GGA-PBEsol run on Gd2BiO2 (1 0 1) surface in I4/mmm, 11.2 Å thick film (remark: doubtful) finished: density of states N(E) averaged over approximately E_F ± 0.2 eV = 0.153 states/eV per atom, spin polarization P close to the Fermi level = -36.84 %
LDA run on Ni2In3 (0001) surface in P-3m1, 10.6 Å thick film finished: density of states N(E) averaged over approximately E_F ± 0.2 eV = 0.479 states/eV per atom
r²SCAN run on TiNbO4 (0 1 0) surface in Cmmm, 3.4 Å thick film finished: density of states N(E) averaged over approximately E_F ± 0.2 eV = 0.374 states/eV per atom
GGA-PBEsol run on L10 FePd (1 1 0) surface, 5.7 Å thick film finished: density of states N(E) averaged over approximately E_F ± 0.2 eV = 1.008 states/eV per atom, spin polarization P close to the Fermi level = -64.70 %, maximum local spin moment = 3.164 Bohr magnetons
GGA-PBE run on YGa3 (0001) surface in P63/mmc, 4.5 Å thick film (remark: doubtful) finished: density of states N(E) averaged over approximately E_F ± 0.2 eV = 0.367 states/eV per atom
GGA-PBEsol run on Au3Cu (1 1 0) surface in P4/mmm, 8.1 Å thick film finished: density of states N(E) averaged over approximately E_F ± 0.2 eV = 0.324 states/eV per atom
LDA run on TaN (11-20) surface in P-6m2, 5.8 Å thick film finished: density of states N(E) averaged over approximately E_F ± 0.2 eV = 0.574 states/eV per atom
rev-vdW-DF2 run on PtPdSi2 (0 1 0) surface in Pmc21, 6.1 Å thick film finished: density of states N(E) averaged over approximately E_F ± 0.2 eV = 0.490 states/eV per atom
GGA-PBE run on tetragonal Pt2Si (1 0 0) surface, 4.0 Å thick film finished: density of states N(E) averaged over approximately E_F ± 0.2 eV = 0.474 states/eV per atom
GGA-PBEsol run on TaC, (110) film, about 8 Å thick, with Nb for the outermost Ta finished: density of states N(E) averaged over approximately E_F ± 0.2 eV = 0.493 states/eV per atom
r²SCAN run on NaAlGe (1 0 0) surface in P4/nmm, 6.2 Å thick film finished: density of states N(E) averaged over approximately E_F ± 0.2 eV = 0.261 states/eV per atom
LDA run on Pt2GeSi in Pmn21 finished: density of states N(E) averaged over approximately E_F ± 0.2 eV = 0.235 states/eV per atom
LDA run on layered LiTiO2 (11-20) surface in R-3m, 4.3 Å thick film finished: density of states N(E) averaged over approximately E_F ± 0.2 eV = 0.180 states/eV per atom
GGA-PBEsol run on NbW3 in Cmmm finished: density of states N(E) averaged over approximately E_F ± 0.2 eV = 0.393 states/eV per atom, mean Fermi speed = 7.464 10⁵ m/s, Hill-averaged shear modulus G_H = 131.1 GPa, isotropic Young's modulus in the Voigt–Reuss–Hill (VRH) scheme = 341.0 GPa, Hill-averaged Poisson ratio = 0.301, longitudinal acoustic velocity (polycrystalline average) = 5.253 km s⁻¹
revPBE run on Zr, (10-11) film, about 10 Å thick finished: density of states N(E) averaged over approximately E_F ± 0.2 eV = 1.508 states/eV per atom
GGA-PBEsol run on Na6ZnGe2 in C2/m, (010) surface, 5.2 Å film finished: density of states N(E) averaged over approximately E_F ± 0.2 eV = 0.272 states/eV per atom
PBE+D3(BJ) run on InPN2 in P3m1, 2D sheet, 1 ML finished: density of states N(E) averaged over approximately E_F ± 0.2 eV = 0.217 states/eV per atom
GGA-PBE run on SrAlGe (11-20) surface in P-6m2, 6.5 Å thick film finished: density of states N(E) averaged over approximately E_F ± 0.2 eV = 0.381 states/eV per atom
GGA-PBE run on Fe2CoPd in P4/mmm, (110) surface, 7.8 Å film finished: density of states N(E) averaged over approximately E_F ± 0.2 eV = 0.853 states/eV per atom, spin polarization P close to the Fermi level = -60.63 %, maximum local spin moment = 2.980 Bohr magnetons
r2SCAN+rVV10 run on Ti2NbN3 in I4/mmm finished: density of states N(E) averaged over approximately E_F ± 0.2 eV = 0.428 states/eV per atom
PBE+D3(BJ) run on black As, 2D sheet, 4-layer slab finished: density of states N(E) averaged over approximately E_F ± 0.2 eV = 0.077 states/eV per atom
GGA-PBE run on PdNiSi2 in Pmn21 finished: density of states N(E) averaged over approximately E_F ± 0.2 eV = 0.308 states/eV per atom
vdW-DF-cx run on CoAuSi2 (1 0 0) surface in Pmn21, 3.5 Å thick film (remark: doubtful) finished: density of states N(E) averaged over approximately E_F ± 0.2 eV = 0.408 states/eV per atom
rev-vdW-DF2 run on ScAgGe (10-10) surface in P-62m, 9.8 Å thick film finished: density of states N(E) averaged over approximately E_F ± 0.2 eV = 0.577 states/eV per atom